Computed values

compound  symmetry  system  functional  remark  effective mass of electrons [m_0]  experiment
KLaTe$_2$  R$\bar{3}$m  -  PBEsol  -  0.53  -
wurtzite AlN  P63mc  -1.5% biaxial strain in the (0001) plane  r²SCAN  -  0.30  -
InAl2As3  I-4m2  -  PBEsol  -  0.07  -
CdCl2-type CdBr$_2$  R$\bar{3}$m  -  LDA  -  0.23  -
CaMg2N2  P-3m1  -  PBEsol  -  0.22  -
stishovite (SiO$_2$)  -  at 2 GPa  PBEsol  -  0.44  SiO2 (amorphous): electron mass = 0.5 m_e (film, tunnelling effective mass, thermally grown thin oxide, Fowler-Nordheim tunnelling)
ferroelectric LiNbO$_3$  R3c  -  PBEsol  doubtful  1.30  -
antifluorite Li$_2$Se  Fm$\bar{3}$m  at 2 GPa  WC  -  0.36  -